Simulation summary

Task: estimate the r2SCAN+rVV10 result for HgSe2 in P3121.
Answer: average volume per atom 26.3 Å3/atom

Task: estimate the DFT (r2SCAN) result for Li5Be2B2 in P-3m1.
Answer: average volume per atom 10.3 Å3/atom